DFT results

## α-cristobalite SiO2(101) surface with 4.9 NH2/nm², band of the symmetric N-H stretch of hydrogen-bonded NH2 bonded to Si (one mode per cell) at the reacting site after the step N-H* + Hf(NEtMe)4 → N-Hf(NEtMe)3* + HNEtMe, 1.6 nm² cell
GGA-PBEsol results
remark: not checked against measurements; one of several forms of this termination; the product may have lower forms
infrared intensity per cell for polarization perpendicular to the surface: 83 km/mol

## clean Si(001)-2×1, band of the Si-Si stretch of SiH2 bonded to Si (one mode per cell) at the reacting site after the step Si2H6(g) → Si2H5* + H* (at the two atoms of one dimer (bare Si and bare Si)), 2.4 nm² cell
GGA-PBEsol results
remark: not checked against measurements; the product may have lower forms; rough, from few k-points
in-plane IR intensity per cell (x + y): 10 km/mol